Calculated properties

- Zr5Ti7O24 in Pc, No. 7, (010)-oriented surface: r²SCAN γ_surf 1.55 J/m²
- LuBeGe in P-6m2, No. 187, (10-11)-oriented surface: r²SCAN+rVV10 γ_surf 1.71 J/m²
- Mg2Si in Fm-3m, No. 225, (331)-oriented surface: r²SCAN+rVV10 γ_surf 0.95 J/m²
- Ti2Ru in I4/mmm, No. 139, (001)-oriented surface: r²SCAN γ_surf 2.12 J/m²
- W2Al in P4_2/mnm, No. 136, (310)-oriented surface: r²SCAN γ_surf 2.83 J/m²
- KNa3Ga4Se6 in C2/m, No. 12, (021)-oriented surface: r²SCAN+rVV10 γ_surf 0.51 J/m²
- Hg27S26Br in F-43m, (311) surface: r²SCAN γ_surf 0.33 J/m²
- cubic RuSe2, (100)-oriented surface: r²SCAN+rVV10 γ_surf 1.32 J/m²
- Ag3SnTe3 in P2_1/c, No. 14, (10-1)-oriented surface: r²SCAN+rVV10 γ_surf 0.29 J/m²
- Sc2ZrN2 in Immm, No. 71, (010)-oriented surface: r²SCAN γ_surf 1.44 J/m²
- Zn3BeO4 in I-42m, No. 121, (102)-oriented surface: r²SCAN+rVV10 γ_surf 1.41 J/m²
- AgCuZnSiTe4 in I-4, No. 82, (001)-oriented surface: r²SCAN γ_surf 0.33 J/m²